Relaxed structures from a DFT study of these cases:
- MoO2Cl2 adsorbed on a full inhibitor layer of tris(dimethylamino)(methyl)silane (bound by SiMe(NMe2)3 → SiC5H15N2* + C2H6N*; 1.3 per nm²) on bare Mo(110)
- the reaction MoO2Cl2 → MoO2Cl* + Cl* at a full inhibitor layer of tris(dimethylamino)(methyl)silane (bound by SiMe(NMe2)3 → SiC5H15N2* + C2H6N*; 1.3 per nm²) on bare Mo(110)
- the reaction [C2H6N]* + MoO2Cl2 → Cl* + [C2H6N]MoO2Cl* at a full inhibitor layer of tris(dimethylamino)(methyl)silane (bound by SiMe(NMe2)3 → SiC5H15N2* + C2H6N*; 1.3 per nm²) on bare Mo(110)
- MoO2Cl2 adsorbed on a full inhibitor layer of tris(dimethylamino)(methyl)silane (bound by SiMe(NMe2)3 → SiC5H15N2* + C2H6N*; 1.3 per nm²), less one molecule per cell, on bare Mo(110)
- the reaction MoO2Cl2 → MoO2Cl* + Cl* at a full inhibitor layer of tris(dimethylamino)(methyl)silane (bound by SiMe(NMe2)3 → SiC5H15N2* + C2H6N*; 1.3 per nm²), less one molecule per cell, on bare Mo(110)

They can include metastable forms and reference structures, such as a clean host or a free molecule. Learned potentials proposed many of the starting structures, and made any amorphous part.

A slab (C14Cl2H42Mo89N6O2Si2), relaxed in r2SCAN+rVV10 with the first 44 atoms held:
157
Lattice="12.9631 0 0 -6.1003 11.8623 0 0 0 27.5" pbc="T T F"
Mo 6.482 0 6
Mo 9.15 0.539 6
Mo 11.819 1.078 6
Mo 1.525 1.618 6
Mo 4.194 2.157 6
Mo 6.863 2.696 6
Mo 9.532 3.235 6
Mo -0.762 3.774 6
Mo 1.906 4.314 6
Mo 4.575 4.853 6
Mo 7.244 5.392 6
Mo -3.05 5.931 6
Mo -0.381 6.47 6
Mo 2.288 7.01 6
Mo 4.957 7.549 6
Mo 7.625 8.088 6
Mo -2.669 8.627 6
Mo 0 9.166 6
Mo 2.669 9.706 6
Mo 5.338 10.245 6
Mo -4.957 10.784 6
Mo -2.288 11.323 6
Mo 0 0 8.223
Mo 2.669 0.539 8.223
Mo 5.338 1.078 8.223
Mo 8.007 1.618 8.223
Mo 10.676 2.157 8.223
Mo 0.381 2.696 8.223
Mo 3.05 3.235 8.223
Mo 5.719 3.774 8.223
Mo 8.388 4.314 8.223
Mo -1.906 4.853 8.223
Mo 0.763 5.392 8.223
Mo 3.431 5.931 8.223
Mo 6.1 6.47 8.223
Mo 8.769 7.01 8.223
Mo -1.525 7.549 8.223
Mo 1.144 8.088 8.223
Mo 3.813 8.627 8.223
Mo 6.482 9.166 8.223
Mo -3.813 9.706 8.223
Mo -1.144 10.245 8.223
Mo 1.525 10.784 8.223
Mo 4.194 11.323 8.223
Mo 4.194 2.156 10.444
Mo 6.89 2.707 10.444
Mo -0.782 3.746 10.421
Mo 1.879 4.306 10.422
Mo -3.036 5.906 10.441
Mo 2.286 7.019 10.447
Mo 7.576 8.096 10.437
Mo -2.294 11.307 10.445
Mo 9.175 0.562 10.458
Mo 11.828 1.093 10.465
Mo 1.534 1.596 10.457
Mo 9.538 3.232 10.463
Mo 4.574 4.858 10.489
Mo 7.244 5.394 10.48
Mo -0.365 6.469 10.467
Mo 4.946 7.555 10.465
Mo -2.649 8.643 10.464
Mo -0.012 9.167 10.45
Mo 2.664 9.698 10.455
Mo 5.34 10.276 10.471
Mo -4.966 10.773 10.472
Mo 0.366 11.847 10.456
Mo 5.337 1.055 12.515
Mo 0.723 5.368 12.516
Mo 3.441 5.957 12.541
Mo 8.859 6.997 12.521
Mo 1.562 10.777 12.531
Mo 2.636 0.508 12.565
Mo 8.003 1.582 12.561
Mo 0.348 2.699 12.594
Mo 5.677 3.769 12.626
Mo -1.924 4.886 12.626
Mo 3.868 8.618 12.588
Mo 6.5 9.106 12.625
Mo -3.782 9.748 12.607
Mo 4.21 11.313 12.558
Mo 2.991 3.176 12.67
Mo -1.429 7.622 12.701
Mo 1.19 8.083 12.715
Mo 12.928 0.011 12.762
Mo 10.625 2.226 12.765
Mo 8.269 4.205 12.752
Mo -1.131 10.238 12.783
Mo 6.134 6.428 12.893
O -2.635 6.387 13.893
H 2.479 4.447 14.195
N 4.35 3.316 14.335
O 8.433 4.465 14.673
H 3.979 5.366 14.726
Mo 8.119 6.279 14.733
Cl 8.004 8.946 14.693
H 4.847 1.335 14.8
Si -0.529 1.863 14.828
C 3.488 4.376 14.793
Si -0.407 8.572 14.869
N 1.375 8.163 15.015
H 1.153 11.387 15.049
H 9.664 0.343 15.133
H 2.425 10.004 15.14
N -0.705 10.354 15.136
N 12.881 0.137 15.176
H 1.956 0.675 15.24
N 10.68 2.209 15.17
H 0.854 6.113 15.233
N 6.108 6.23 15.244
C 4.529 2.255 15.31
H 3.405 8.564 15.285
H 5.485 8.246 15.36
H 4.992 10.886 15.415
H 8.673 1.75 15.519
H -1.895 4.28 15.543
H 2.567 6.514 15.461
H 6.324 4.165 15.645
C 2.441 9.007 15.561
H -2.718 9.897 15.596
C 9.656 1.287 15.677
C 1.549 6.845 15.651
C 0.338 11.188 15.75
C 1.239 0.096 15.827
H 3.594 2.015 15.831
H 3.102 4.234 15.809
H -2.257 11.582 15.836
C -1.925 10.551 15.943
H -4.521 10.932 15.883
H 6.021 0.296 16.016
H 1.493 2.706 15.997
C 10.578 3.429 16.017
H 0.228 3.924 16.031
C 5.537 7.359 15.989
C 5.877 11.162 15.986
H 5.291 2.506 16.058
C 0.427 2.859 16.144
H 9.536 3.688 16.152
C 6.014 5.069 16.158
H -1.062 6.652 16.309
H 4.522 7.101 16.314
H 6.392 10.241 16.256
C -1.132 7.737 16.381
H 4.996 4.954 16.541
H -2.19 7.953 16.497
H 1.392 6.906 16.736
H 2.394 9.057 16.66
H 0.732 10.735 16.667
H 1.2 0.504 16.845
H 9.777 1.097 16.752
H 6.136 7.575 16.883
H 5.583 11.672 16.912
H 11.03 3.248 16.997
H 6.667 5.229 17.022
H -1.733 10.346 17.003
Cl 8.714 6.755 17.064
H 0.177 2.567 17.171
H -0.613 8.06 17.292

A slab (C12ClH36Mo88N5Si2), relaxed in r2SCAN+rVV10 with the first 44 atoms held:
144
Lattice="12.9631 0 0 -6.1003 11.8623 0 0 0 27.5" pbc="T T F"
Mo 6.482 0 6
Mo 9.15 0.539 6
Mo 11.819 1.078 6
Mo 1.525 1.618 6
Mo 4.194 2.157 6
Mo 6.863 2.696 6
Mo 9.532 3.235 6
Mo -0.762 3.774 6
Mo 1.906 4.314 6
Mo 4.575 4.853 6
Mo 7.244 5.392 6
Mo -3.05 5.931 6
Mo -0.381 6.47 6
Mo 2.288 7.01 6
Mo 4.957 7.549 6
Mo 7.625 8.088 6
Mo -2.669 8.627 6
Mo 0 9.166 6
Mo 2.669 9.706 6
Mo 5.338 10.245 6
Mo -4.957 10.784 6
Mo -2.288 11.323 6
Mo 0 0 8.223
Mo 2.669 0.539 8.223
Mo 5.338 1.078 8.223
Mo 8.007 1.618 8.223
Mo 10.676 2.157 8.223
Mo 0.381 2.696 8.223
Mo 3.05 3.235 8.223
Mo 5.719 3.774 8.223
Mo 8.388 4.314 8.223
Mo -1.906 4.853 8.223
Mo 0.763 5.392 8.223
Mo 3.431 5.931 8.223
Mo 6.1 6.47 8.223
Mo 8.769 7.01 8.223
Mo -1.525 7.549 8.223
Mo 1.144 8.088 8.223
Mo 3.813 8.627 8.223
Mo 6.482 9.166 8.223
Mo -3.813 9.706 8.223
Mo -1.144 10.245 8.223
Mo 1.525 10.784 8.223
Mo 4.194 11.323 8.223
Mo 6.876 2.694 10.447
Mo 9.532 3.234 10.446
Mo -3.046 5.923 10.439
Mo 4.96 7.563 10.444
Mo -2.297 11.313 10.446
Mo 9.17 0.553 10.459
Mo 11.834 1.092 10.464
Mo 1.534 1.607 10.463
Mo 4.2 2.167 10.472
Mo -0.784 3.776 10.453
Mo 1.894 4.301 10.454
Mo 4.565 4.84 10.462
Mo 7.247 5.379 10.459
Mo -0.361 6.47 10.454
Mo 2.288 7.007 10.454
Mo 7.63 8.096 10.464
Mo -2.68 8.64 10.472
Mo -0.012 9.157 10.463
Mo 2.65 9.697 10.462
Mo 5.341 10.27 10.458
Mo -4.968 10.777 10.474
Mo 0.361 11.843 10.466
Mo 5.341 1.053 12.537
Mo 3.445 5.933 12.54
Mo 2.657 0.529 12.567
Mo 7.993 1.634 12.568
Mo 0.403 2.699 12.622
Mo 8.336 4.335 12.579
Mo -1.908 4.88 12.559
Mo 0.752 5.362 12.583
Mo 6.048 6.426 12.57
Mo 8.74 6.978 12.618
Mo -1.532 7.561 12.601
Mo 3.851 8.631 12.582
Mo 6.466 9.133 12.616
Mo -3.781 9.751 12.611
Mo 1.555 10.783 12.563
Mo 4.191 11.314 12.565
Mo 10.61 2.183 12.702
Mo 3.08 3.209 12.707
Mo 5.704 3.801 12.696
Mo 1.199 8.068 12.706
Mo 12.933 0.03 12.756
Mo -1.131 10.22 12.771
N 4.416 3.525 14.458
Cl 8.086 8.511 14.558
H 4.759 1.453 14.748
Si -0.538 1.916 14.833
H 4.089 5.608 14.797
Si -0.644 8.411 14.823
H 0.172 5.865 14.914
N 10.632 2.332 15.011
H -1.776 4.389 15.02
N 1.077 7.787 15.019
H 1.307 10.823 14.99
N 12.752 0.133 15.108
H 1.939 5.864 15.148
N -0.729 10.224 15.089
H 4.774 11.009 15.198
H 9.568 0.523 15.33
C 4.659 2.381 15.332
H 9.453 4.067 15.259
H 1.834 0.614 15.357
C 4.27 4.674 15.354
C 1.011 6.37 15.42
C 10.462 3.713 15.497
H 2.431 9.366 15.456
H 6.301 0.174 15.612
H 8.645 1.996 15.581
H -2.774 10.047 15.567
C 0.417 10.967 15.615
C 9.629 1.531 15.729
H 3.045 7.75 15.732
H -4.696 10.791 15.688
C 2.156 8.383 15.825
H 6.121 10.099 15.838
C 5.694 11.103 15.777
H -2.108 11.666 15.762
C -5.021 11.823 15.801
H 5.572 2.521 15.928
H 5.192 4.848 15.928
C -1.902 10.604 15.897
H 3.814 2.216 16.021
H 3.443 4.517 16.061
H 0.05 3.831 16.328
H -1.544 6.594 16.276
C -1.548 7.683 16.328
H -2.593 7.993 16.343
H 1.308 2.611 16.375
C 0.227 2.757 16.361
H 0.853 6.264 16.503
H 10.613 3.774 16.584
H 0.661 10.656 16.642
H 9.841 1.499 16.808
H 5.461 11.452 16.793
H 0.99 0.192 16.871
H 1.878 8.44 16.887
H -1.727 10.406 16.963
H -0.19 2.371 17.3
H -1.081 7.983 17.274

A slab (C7Cl2H21Mo89N3O2Si), relaxed in r2SCAN+rVV10 with the first 44 atoms held:
125
Lattice="12.9631 0 0 -6.1003 11.8623 0 0 0 25" pbc="T T F"
Mo 6.482 0 6
Mo 9.15 0.539 6
Mo 11.819 1.078 6
Mo 1.525 1.618 6
Mo 4.194 2.157 6
Mo 6.863 2.696 6
Mo 9.532 3.235 6
Mo -0.762 3.774 6
Mo 1.906 4.314 6
Mo 4.575 4.853 6
Mo 7.244 5.392 6
Mo -3.05 5.931 6
Mo -0.381 6.47 6
Mo 2.288 7.01 6
Mo 4.957 7.549 6
Mo 7.625 8.088 6
Mo -2.669 8.627 6
Mo 0 9.166 6
Mo 2.669 9.706 6
Mo 5.338 10.245 6
Mo -4.957 10.784 6
Mo -2.288 11.323 6
Mo 0 0 8.223
Mo 2.669 0.539 8.223
Mo 5.338 1.078 8.223
Mo 8.007 1.618 8.223
Mo 10.676 2.157 8.223
Mo 0.381 2.696 8.223
Mo 3.05 3.235 8.223
Mo 5.719 3.774 8.223
Mo 8.388 4.314 8.223
Mo -1.906 4.853 8.223
Mo 0.763 5.392 8.223
Mo 3.431 5.931 8.223
Mo 6.1 6.47 8.223
Mo 8.769 7.01 8.223
Mo -1.525 7.549 8.223
Mo 1.144 8.088 8.223
Mo 3.813 8.627 8.223
Mo 6.482 9.166 8.223
Mo -3.813 9.706 8.223
Mo -1.144 10.245 8.223
Mo 1.525 10.784 8.223
Mo 4.194 11.323 8.223
Mo 11.843 1.037 10.428
Mo 6.855 2.687 10.439
Mo 9.499 3.255 10.426
Mo -0.746 3.779 10.449
Mo 1.917 4.318 10.447
Mo 2.28 7.002 10.447
Mo -0.018 9.153 10.445
Mo -4.944 10.768 10.434
Mo 9.16 0.539 10.468
Mo 1.529 1.616 10.471
Mo 4.195 2.147 10.463
Mo 4.586 4.859 10.469
Mo 7.256 5.416 10.478
Mo -3.031 5.937 10.45
Mo -0.374 6.46 10.464
Mo 4.938 7.542 10.46
Mo 7.62 8.075 10.468
Mo -2.672 8.632 10.46
Mo 2.661 9.696 10.474
Mo 5.337 10.236 10.466
Mo -2.292 11.33 10.453
Mo 0.387 11.86 10.483
Mo 10.737 2.148 12.48
Mo 8.398 4.317 12.529
Mo 1.503 10.737 12.542
Mo 12.933 0.038 12.631
Mo 2.661 0.553 12.58
Mo 5.332 1.07 12.581
Mo 0.437 2.75 12.64
Mo 3.06 3.243 12.585
Mo 5.729 3.755 12.563
Mo 0.745 5.36 12.565
Mo 3.46 5.917 12.601
Mo -1.559 7.522 12.594
Mo 3.796 8.58 12.576
Mo 6.451 9.233 12.56
Mo -3.844 9.731 12.552
Mo -1.895 4.873 12.724
Mo 6.114 6.432 12.685
Mo 8.718 7.07 12.703
Mo -1.171 10.263 12.734
Mo 8.043 1.651 12.764
Mo 1.151 8.074 12.757
Mo 4.093 11.199 12.839
O -0.741 1.586 13.892
N 7.385 6.783 14.438
Mo 10.088 1.562 14.683
H 7.806 4.713 14.785
Si -0.768 8.383 14.841
H 6.942 8.866 14.754
O 4.315 11.617 14.772
N -1.278 10.146 15.03
N 1.047 8.104 15.054
H -3.309 9.512 15.055
Cl 10.695 3.969 15.186
H 0.641 6.018 15.249
H 1.963 10.022 15.219
Cl 7.807 1.773 15.321
C 7.579 5.636 15.336
C 7.073 7.92 15.31
H -3.044 11.25 15.347
H 0.516 11.219 15.37
H 2.335 6.49 15.478
C -2.656 10.246 15.546
H 5.141 0.256 15.672
C 1.299 6.783 15.673
H 2.979 8.667 15.656
C 1.956 9.055 15.717
C -0.485 11.135 15.774
H 6.669 5.428 15.914
H 6.154 7.738 15.88
H 8.411 5.815 16.028
H 7.891 8.11 16.02
H -2.627 7.639 16.315
H -1.32 6.477 16.364
C -1.541 7.543 16.351
H -2.691 10.06 16.628
H 1.133 6.822 16.757
H 1.691 9.187 16.775
H -0.434 10.884 16.843
H -1.185 7.987 17.288

A slab (C7Cl2H21Mo89N3O2Si), relaxed in r2SCAN+rVV10 with the first 44 atoms held:
125
Lattice="12.9631 0 0 -6.1003 11.8623 0 0 0 25" pbc="T T F"
Mo 6.482 0 6
Mo 9.15 0.539 6
Mo 11.819 1.078 6
Mo 1.525 1.618 6
Mo 4.194 2.157 6
Mo 6.863 2.696 6
Mo 9.532 3.235 6
Mo -0.762 3.774 6
Mo 1.906 4.314 6
Mo 4.575 4.853 6
Mo 7.244 5.392 6
Mo -3.05 5.931 6
Mo -0.381 6.47 6
Mo 2.288 7.01 6
Mo 4.957 7.549 6
Mo 7.625 8.088 6
Mo -2.669 8.627 6
Mo 0 9.166 6
Mo 2.669 9.706 6
Mo 5.338 10.245 6
Mo -4.957 10.784 6
Mo -2.288 11.323 6
Mo 0 0 8.223
Mo 2.669 0.539 8.223
Mo 5.338 1.078 8.223
Mo 8.007 1.618 8.223
Mo 10.676 2.157 8.223
Mo 0.381 2.696 8.223
Mo 3.05 3.235 8.223
Mo 5.719 3.774 8.223
Mo 8.388 4.314 8.223
Mo -1.906 4.853 8.223
Mo 0.763 5.392 8.223
Mo 3.431 5.931 8.223
Mo 6.1 6.47 8.223
Mo 8.769 7.01 8.223
Mo -1.525 7.549 8.223
Mo 1.144 8.088 8.223
Mo 3.813 8.627 8.223
Mo 6.482 9.166 8.223
Mo -3.813 9.706 8.223
Mo -1.144 10.245 8.223
Mo 1.525 10.784 8.223
Mo 4.194 11.323 8.223
Mo 11.86 1.027 10.408
Mo 4.194 2.144 10.446
Mo 6.857 2.718 10.428
Mo 9.502 3.266 10.435
Mo -0.744 3.8 10.427
Mo -2.286 11.318 10.446
Mo 9.166 0.542 10.46
Mo 1.533 1.618 10.463
Mo 1.915 4.316 10.452
Mo 4.581 4.866 10.473
Mo 7.256 5.426 10.483
Mo -3.036 5.932 10.457
Mo -0.374 6.466 10.46
Mo 2.287 7.01 10.455
Mo 4.936 7.548 10.462
Mo 7.621 8.066 10.477
Mo -2.676 8.627 10.47
Mo -0.013 9.147 10.451
Mo 2.664 9.712 10.5
Mo 5.348 10.24 10.455
Mo -4.94 10.776 10.453
Mo 0.382 11.84 10.479
Mo 10.804 2.199 12.442
Mo 6.443 9.189 12.528
Mo -3.807 9.731 12.547
Mo 0.005 0.063 12.609
Mo 2.669 0.541 12.599
Mo 5.271 1.078 12.565
Mo 0.459 2.735 12.607
Mo 3.052 3.244 12.592
Mo 5.709 3.767 12.55
Mo 8.435 4.268 12.642
Mo 0.741 5.372 12.567
Mo 3.461 5.938 12.595
Mo -1.57 7.528 12.606
Mo 3.811 8.598 12.586
Mo 1.494 10.752 12.613
Mo 7.886 1.602 12.688
Mo 6.12 6.444 12.7
Mo 8.726 7.016 12.729
Mo 1.181 8.1 12.748
Mo -1.128 10.265 12.746
Mo -1.861 4.878 12.763
Mo 4.186 11.305 12.757
O 8.674 0.113 13.999
O 8.15 2.978 14.246
Mo 9.803 1.874 14.462
N 7.34 6.958 14.462
H 7.101 9.118 14.571
Si -0.758 8.397 14.848
Cl 11.535 0.006 14.97
N 1.04 8.023 15.045
N -1.17 10.188 15.043
H 7.567 4.926 15.074
H 0.525 5.954 15.141
H -3.222 9.634 15.123
Cl 10.831 4.027 15.234
C 7.06 8.196 15.195
H 2.019 9.892 15.343
H 0.67 11.22 15.332
H 2.248 6.327 15.382
H -2.89 11.362 15.383
C 7.427 5.915 15.503
C 1.228 6.663 15.594
C -2.533 10.349 15.59
H 5.322 0.291 15.669
H 6.087 8.155 15.697
H 2.99 8.468 15.68
C 1.984 8.894 15.769
C -0.325 11.159 15.76
H 7.833 8.384 15.956
H 6.506 5.898 16.102
H 8.272 6.118 16.174
H -1.37 6.528 16.388
C -1.547 7.602 16.374
H -2.629 7.741 16.357
H 1.066 6.652 16.68
H -2.546 10.179 16.674
H 1.726 8.955 16.835
H -0.254 10.906 16.827
H -1.156 8.036 17.302

A slab (C7Cl2H21Mo89N3O2Si), relaxed in r2SCAN+rVV10 with the first 44 atoms held:
125
Lattice="12.9631 0 0 -6.1003 11.8623 0 0 0 25" pbc="T T F"
Mo 6.482 0 6
Mo 9.15 0.539 6
Mo 11.819 1.078 6
Mo 1.525 1.618 6
Mo 4.194 2.157 6
Mo 6.863 2.696 6
Mo 9.532 3.235 6
Mo -0.762 3.774 6
Mo 1.906 4.314 6
Mo 4.575 4.853 6
Mo 7.244 5.392 6
Mo -3.05 5.931 6
Mo -0.381 6.47 6
Mo 2.288 7.01 6
Mo 4.957 7.549 6
Mo 7.625 8.088 6
Mo -2.669 8.627 6
Mo 0 9.166 6
Mo 2.669 9.706 6
Mo 5.338 10.245 6
Mo -4.957 10.784 6
Mo -2.288 11.323 6
Mo 0 0 8.223
Mo 2.669 0.539 8.223
Mo 5.338 1.078 8.223
Mo 8.007 1.618 8.223
Mo 10.676 2.157 8.223
Mo 0.381 2.696 8.223
Mo 3.05 3.235 8.223
Mo 5.719 3.774 8.223
Mo 8.388 4.314 8.223
Mo -1.906 4.853 8.223
Mo 0.763 5.392 8.223
Mo 3.431 5.931 8.223
Mo 6.1 6.47 8.223
Mo 8.769 7.01 8.223
Mo -1.525 7.549 8.223
Mo 1.144 8.088 8.223
Mo 3.813 8.627 8.223
Mo 6.482 9.166 8.223
Mo -3.813 9.706 8.223
Mo -1.144 10.245 8.223
Mo 1.525 10.784 8.223
Mo 4.194 11.323 8.223
Mo 11.844 1.039 10.427
Mo 6.855 2.687 10.44
Mo 9.498 3.255 10.426
Mo -0.748 3.78 10.449
Mo 1.917 4.318 10.447
Mo 2.28 7.002 10.448
Mo -0.018 9.153 10.445
Mo -4.943 10.769 10.435
Mo 9.161 0.539 10.468
Mo 1.53 1.615 10.471
Mo 4.195 2.147 10.464
Mo 4.586 4.859 10.469
Mo 7.256 5.416 10.478
Mo -3.031 5.938 10.452
Mo -0.375 6.46 10.465
Mo 4.937 7.542 10.461
Mo 7.619 8.075 10.47
Mo -2.673 8.632 10.461
Mo 2.661 9.697 10.473
Mo 5.337 10.236 10.467
Mo -2.291 11.329 10.453
Mo 0.387 11.861 10.484
Mo 10.736 2.149 12.477
Mo 8.396 4.318 12.528
Mo 1.505 10.737 12.541
Mo 12.936 0.041 12.634
Mo 2.66 0.554 12.581
Mo 5.332 1.07 12.581
Mo 0.436 2.75 12.639
Mo 3.059 3.243 12.585
Mo 5.73 3.755 12.565
Mo 0.744 5.362 12.564
Mo 3.46 5.917 12.603
Mo -1.556 7.525 12.598
Mo 3.795 8.579 12.576
Mo 6.45 9.233 12.56
Mo -3.844 9.731 12.552
Mo -1.896 4.872 12.723
Mo 6.113 6.433 12.685
Mo 8.719 7.073 12.705
Mo -1.172 10.263 12.737
Mo 8.044 1.652 12.764
Mo 1.15 8.073 12.757
Mo 4.091 11.199 12.839
O -0.742 1.59 13.892
N 7.383 6.785 14.439
Mo 10.09 1.564 14.682
H 7.809 4.716 14.787
Si -0.755 8.39 14.841
H 6.937 8.868 14.756
O 4.317 11.621 14.772
N -1.275 10.148 15.034
N 1.061 8.118 15.053
H -3.301 9.498 15.064
Cl 10.689 3.974 15.185
H 1.963 10.043 15.206
Cl 7.809 1.778 15.321
C 7.581 5.64 15.337
H 0.666 6.032 15.261
C 7.068 7.922 15.311
H -3.051 11.239 15.353
H 0.51 11.237 15.367
H 2.359 6.512 15.477
H 2.994 8.698 15.638
C -2.654 10.238 15.553
H 5.13 0.262 15.673
C 1.323 6.801 15.678
C 1.968 9.077 15.707
C -0.488 11.145 15.774
H 6.673 5.431 15.918
H 6.148 7.738 15.88
H 8.415 5.821 16.027
H 7.885 8.112 16.024
C -1.522 7.54 16.349
H -2.607 7.636 16.317
H -1.3 6.474 16.354
H -2.683 10.053 16.635
H 1.164 6.845 16.763
H 1.711 9.21 16.766
H -0.432 10.894 16.843
H -1.162 7.978 17.288

A slab (C7Cl2H21Mo89N3O2Si), relaxed in r2SCAN+rVV10 with the first 44 atoms held:
125
Lattice="12.9631 0 0 -6.1003 11.8623 0 0 0 25" pbc="T T F"
Mo 6.482 0 6
Mo 9.15 0.539 6
Mo 11.819 1.078 6
Mo 1.525 1.618 6
Mo 4.194 2.157 6
Mo 6.863 2.696 6
Mo 9.532 3.235 6
Mo -0.762 3.774 6
Mo 1.906 4.314 6
Mo 4.575 4.853 6
Mo 7.244 5.392 6
Mo -3.05 5.931 6
Mo -0.381 6.47 6
Mo 2.288 7.01 6
Mo 4.957 7.549 6
Mo 7.625 8.088 6
Mo -2.669 8.627 6
Mo 0 9.166 6
Mo 2.669 9.706 6
Mo 5.338 10.245 6
Mo -4.957 10.784 6
Mo -2.288 11.323 6
Mo 0 0 8.223
Mo 2.669 0.539 8.223
Mo 5.338 1.078 8.223
Mo 8.007 1.618 8.223
Mo 10.676 2.157 8.223
Mo 0.381 2.696 8.223
Mo 3.05 3.235 8.223
Mo 5.719 3.774 8.223
Mo 8.388 4.314 8.223
Mo -1.906 4.853 8.223
Mo 0.763 5.392 8.223
Mo 3.431 5.931 8.223
Mo 6.1 6.47 8.223
Mo 8.769 7.01 8.223
Mo -1.525 7.549 8.223
Mo 1.144 8.088 8.223
Mo 3.813 8.627 8.223
Mo 6.482 9.166 8.223
Mo -3.813 9.706 8.223
Mo -1.144 10.245 8.223
Mo 1.525 10.784 8.223
Mo 4.194 11.323 8.223
Mo 9.151 0.529 10.441
Mo 4.23 2.126 10.42
Mo 6.874 2.69 10.432
Mo 9.52 3.229 10.443
Mo -0.772 3.786 10.444
Mo 2.272 7.01 10.439
Mo 5.344 10.237 10.445
Mo -2.275 11.318 10.44
Mo 11.815 1.068 10.472
Mo 1.544 1.617 10.487
Mo 1.892 4.324 10.464
Mo 4.585 4.871 10.466
Mo 7.25 5.413 10.496
Mo -3.033 5.941 10.457
Mo -0.353 6.484 10.461
Mo 4.94 7.538 10.47
Mo 7.618 8.076 10.465
Mo -2.673 8.643 10.453
Mo -0.007 9.148 10.457
Mo 2.653 9.682 10.481
Mo -4.951 10.807 10.463
Mo 0.377 11.839 10.469
Mo -1.93 4.868 12.533
Mo 2.624 0.584 12.65
Mo 5.337 1.119 12.557
Mo 8.002 1.612 12.594
Mo 10.589 2.109 12.593
Mo 0.172 2.705 12.647
Mo 3.128 3.208 12.621
Mo 5.735 3.786 12.643
Mo 8.408 4.289 12.558
Mo 3.468 5.907 12.626
Mo -1.513 7.55 12.602
Mo 3.824 8.632 12.559
Mo 6.468 9.191 12.571
Mo -3.824 9.71 12.554
Mo 1.533 10.804 12.553
Mo 4.202 11.338 12.604
Mo 0.871 5.368 12.679
Mo 8.782 7.083 12.698
Mo -1.173 10.291 12.706
Mo 6.797 11.841 12.654
Mo 6.199 6.483 12.783
Mo 1.144 8.043 12.762
O 1.089 1.126 14.024
O 0.438 4.131 14.286
N 7.648 6.773 14.486
Mo 1.886 2.886 14.607
Cl 4.93 5.34 14.625
H 8.117 4.687 14.76
Si -0.666 8.516 14.824
H 7.124 8.807 14.877
N -1.238 10.257 15.018
H 1.949 10.283 15.047
N 1.15 8.306 15.06
H -3.243 9.543 15.055
C 7.999 5.626 15.331
H -3.048 11.295 15.341
H 0.485 11.471 15.324
C 7.309 7.861 15.409
H 0.852 6.238 15.472
C -2.621 10.307 15.538
H 2.52 6.805 15.619
H 3.059 9.026 15.555
C 2.015 9.354 15.617
H 5.048 0.387 15.66
C -0.5 11.308 15.748
C 1.475 7.065 15.805
H 8.942 5.808 15.857
H 6.412 7.607 15.988
H 7.213 5.416 16.067
H 8.13 8.053 16.116
H -1.198 6.55 16.27
C -1.432 7.614 16.302
H -2.517 7.706 16.266
Cl 3.171 2.511 16.508
H -2.644 10.129 16.621
H 1.772 9.559 16.668
H -0.414 11.062 16.814
H 1.328 7.215 16.882
H -1.083 8.021 17.259
